Calculations on YVS4 (P-1) with rVV10 yield a volume of 24.6 Å³ per atom.

With DFT (PBEsol), we obtain for AlCu2Ca (R-3m) a bulk modulus of 61 GPa.

Calculations on InAlO3 (R-3) with DFT-LDA yield a volume of 10.2 Å³ per atom.

Calculations on SrCaN4 (C2) (+2% uniaxial strain along [010], other dimensions held) with MACE-MPA-0 (machine-learned potential) yield an energy relative to the unstrained cell of 1.528 meV/atom and a uniaxial stress, positive in tension of 1.522 GPa.

With AM05, we obtain for CdZnSi2Sb4 (I-4) a hole mass (harmonic mean over directions) of 0.067 m_e.

Calculations on Sc2MgGeO6 (P-3m1) (+1.6% biaxial strain in the (0001) plane, other dimensions held) with DFT-LDA yield a computed band gap of 0.00 eV.

With HSE06 hybrid DFT, we obtain for NbLi5O5 (C2/m) a formation energy of -2.35 eV per atom.

With r2SCAN meta-GGA, we obtain for IST (Immm) a volume of 29.4 Å³ per atom.

Calculations on tetragonal potassium niobate with optB88-vdW yield a computed band gap of 1.44 eV.

Calculations on Y2Ir2In (Immm) (-3% biaxial strain in the (100) plane) with r2SCAN meta-GGA (remark: without LO-TO splitting) yield a highest zone-center phonon frequency of 202 cm⁻¹.

Calculations on AlZn2AgSe4 (I-42m) with r2SCAN meta-GGA yield a volume of 23.7 Å³ per atom.

Calculations on FeSc2Mg3 (P4/mmm) with AM05 yield a formation energy of -0.09 eV per atom.

With r2SCAN meta-GGA, we obtain for WTi5 (P-1) a volume of 16.9 Å³ per atom.

Calculations on PbNa2I4 (Cmmm) (+1.2% biaxial strain in the (001) plane) with DFT (PBEsol) yield a static dielectric constant of 10.1.

With r2SCAN meta-GGA, we obtain for AgK3Rb2O2Te (Pmm2) (+3% biaxial strain in the (100) plane) a lattice constant a of 5.285 Å, a lattice constant b of 5.689 Å, a lattice constant c of 9.875 Å, a density of 3.108 g/cm³, a mean distance to the nearest neighbour of 2.627 Å and a shortest distance from K to its first shell of neighbours of 2.664 Å.

Calculations on Nb6C2N (P312) with DFT (PBEsol) yield a volume of 13.6 Å³ per atom.